Calculated properties

When a $\mathrm{Li_{Zn}}$ center in intermetallic YSc$_2$Pd$_4$Zn [R-3m] (1-in-4 replacement) is calculated with HSE06, the average DOS within approximately ±0.4 eV of the Fermi level is 0.484 states/eV per atom. We ran r²SCAN+rVV10 on a neutral $\mathrm{Vac_{N}}$ center in Ca$_2$CoPtN (calcium cobalt platinum nitride) [P4/mmm] (cell size N$_{atoms}$ = 30) (remark: doubtful: the cells may be in different spin or electronic states, so their differences needn't come from the stated change) and found that its average DOS within approximately ±0.4 eV of the Fermi level is 0.474 states/eV per atom.